crystal  space group  case  functional  remark  result
Y-Zr-Pd-Al compound Y2ZrPd3Al3  Amm2  -  r2SCAN meta-GGA  -  bulk modulus K 112 GPa
YNi4B  P6/mmm  -  r2SCAN meta-GGA  -  shear modulus of elasticity 83 GPa; Young's modulus E 216 GPa
mercury zinc sulfide Hg2ZnS3  Cmc2_1  -  r2SCAN meta-GGA  -  electronic contribution to the dielectric constant from r2SCAN 7.66
antifluorite sodium monoxide  -  -  r2SCAN0  without LO-TO splitting  maximum zone-center phonon frequency (no LO-TO splitting) 309 1/cm
La3GeN  Pm-3m  -  r2SCAN, for the best-conducting or the mean polarisation  above a zero of ε1 at 1.48 eV that is too damped to count  ħω_p of the lowest plasmon (most conductive polarisation or polarisation average) 7.42 eV
strontium calcium oxide Sr5CaO6  C2/m  -  HSE06 hybrid DFT  -  calculated direct gap Eg^dir 4.95 eV; calculated band gap including spin-orbit coupling 4.82 eV
Ta4Nb2C5  C2/m  -  r2SCAN meta-GGA  -  atomic volume 12 Å3/atom
Bi3Se2S  P-3m1  -  r2SCAN+D4  -  net magnetic moment μ 0.0 μ_B/atom
barium gallium silicide Ba4Ga3Si  Amm2  spin-orbit: if heavy  phonons alone in r2SCAN, at 300 K  -  phonon contribution to the electrical resistivity at 300 K at the r2SCAN level, with any spin-orbit coupling (SOC) correction included 314.08 uOhm cm; electron MFP at 300 K (r²SCAN, incl. SOC correction if any) 1.4 nm
tin telluride Sn2Te3  R-3m  -  r2SCAN+rVV10  -  phonon mean free path at 50% cumulative lattice thermal conductivity at 300 K (BTE, r2SCAN) 15.4 nm; proportion of heat-carrying phonon scattering due to four-phonon interactions in an r2SCAN BTE calculation at 300 K 7.8 %
lithium rhodium hydride Li3RhH4  Cmcm  -  HSE06 hybrid DFT  -  calculated band gap 1.0 eV
ThZnAsN  P4/nmm  -  DD-r2SCANH with spin-orbit coupling  -  bandgap difference (lowest direct − fundamental, DD-r2SCANH) 0.00 eV